DFT results

HSE06 run on monoclinic ZrO2 in P21/c, Hf on Zr's site next to N on O's site, charge +2, spin 1/2, on the O site with 3 Zr at a mean 2.09 Å, about C1 symmetry, nucleus: O with 1 Hf at 2.06 Å and 2 Zr at 2.08 to 2.13 Å, 2.71 Å from the atom with the most spin finished: p-orbital spin population in the atom's PAW sphere = 0.021 electrons
HSE06 run on corundum (alumina), Ga_Al–V_Al complex, charge 0, spin 3/2, about C1 symmetry, nucleus: O with 4 Al at 1.86 to 2.07 Å, 4.82 Å from the atom with the most spin (remark: a state with opposed spins is lower; the ground state is unsure) finished: p-orbital spin population in the atom's PAW sphere = 0.124 electrons
HSE06 run on wurtzite gallium nitride, Al_Ga–Li_Ga complex, charge -1, spin 1/2, about C1 symmetry, nucleus: N with 4 Ga at 1.95 to 1.96 Å, 2.99 Å from the atom with the most spin, the lower in isotropic coupling's size of 2 such finished: p-orbital spin population in the atom's PAW sphere = 0.032 electrons
HSE06 run on monoclinic hafnium oxide in P21/c, Ti_Hf–Zr_Hf complex, charge +1, spin 1/2, about C1 symmetry, nucleus: O with 1 Zr at 2.03 Å and 2 Hf at 2.07 to 2.15 Å, 2.75 Å from the atom with the most spin finished: p-orbital spin population in the atom's PAW sphere = 0.032 electrons
HSE06 run on wurtzite aluminum nitride, Ga_Al–S_N complex, charge 0, spin 1/2, about Cs symmetry, nucleus: N with 3 Al at 1.85 to 1.89 Å and 1 Ga at 1.96 Å, 1.96 Å from the atom with the most spin, mean of 2 alike finished: p-orbital spin population in the atom's PAW sphere = 0.051 electrons
HSE06 run on ordered Hf0.5Zr0.5O2 in Pc, Ta_Hf defect, polar orthorhombic phase, Hf and Zr in alternate (001) planes, charge 0, spin 1/2, about C1 symmetry, nucleus: O with 1 Ta at 2.04 Å, 1 Zr at 2.14 Å and 1 Hf at 2.15 Å, 2.04 Å from the atom with the most spin finished: p-orbital spin population in the atom's PAW sphere = 0.004 electrons
HSE06 run on alpha-quartz SiO2 in P3221, B on Si's site next to interstitial Na, charge -1, spin 1/2, about C1 symmetry, nucleus: O with 2 Si at 1.60 to 1.75 Å and 1 Na at 2.23 Å, 1.75 Å from the atom with the most spin (remark: this charge is never the stable one) finished: p-orbital spin population in the atom's PAW sphere = 0.068 electrons